In₃ScO₆ (R3, rhombohedral), Sn substitutional on In (site 1 of 3), 1 of 9 replaced by PBE -> energy of substitution 0.80 eV
Mn₃Cd₂Te₅ (Cm, monoclinic), Se substitutional on Te (site 4 of 5), 1 of 15 replaced by PBEsol (remark: not the ground state; doubtful) -> energy of substitution -0.47 eV
ZnCdSSe (P3m1, trigonal), I substitutional on S, -1% biaxial strain in the (0001) plane (indexed on the ordered cell), 1 in 9 by PBE+D3 (remark: doubtful: it includes the strain energy of another functional's geometry) -> energy of substitution 1.71 eV
MoSSe (Cm, monoclinic), I substitutional on S (site 4 of 4), 1 of 8 replaced by r²SCAN (remark: doubtful: it includes the strain energy of another functional's geometry) -> energy of substitution 2.09 eV
AlMg (R3̄m, rhombohedral), Ge substitutional on Al, 1 of 16 replaced by optB88-vdW (remark: doubtful: it includes the strain energy of another functional's geometry) -> energy of substitution -0.08 eV
Ga₂InAs₃ (Cm, monoclinic), Se substitutional on As (next to 4 Ga), +0.8% equibiaxial strain in (101̄0) ∥ cubic {211}, replacing 1 in every 12 by PBEsol (remark: doubtful) -> energy of substitution -0.01 eV
ordered Mg₀.₃₇₅Zn₀.₆₂₅O (P3m1, trigonal), La substitutional on Mg (site 1 of 3), 1 of 9 replaced by vdW-DF-cx (remark: doubtful: it includes the strain energy of another functional's geometry) -> energy of substitution 0.14 eV
MnCoLuSi₂ (I4̄m2, tetragonal), Ti substitutional on Lu, 1 of 5 replaced by PET-OMat-S (machine-learned potential) -> energy of substitution 1.17 eV
SnTaSe₄ (P3̄m1, trigonal), Nb substitutional on Ta, 1 of 4 replaced by PET-OMat-S (machine-learned potential) (remark: doubtful: it includes the strain energy of another functional's geometry) -> energy of substitution -0.10 eV
CsICl2 (R-3m), Se substituting for I, 1 in 8 by PBEsol -> energy of substitution 1.48 eV
SnPtSSe3 (P3m1), P substituting for S, 1 in 4 by PBE+D3(BJ) -> energy of substitution 1.14 eV
ordered Cd₀.₅Hg₀.₅Te (P4̄m2, tetragonal), Ga substitutional on Cd, 1 of 8 replaced by r²SCAN (remark: doubtful) -> energy of substitution 1.01 eV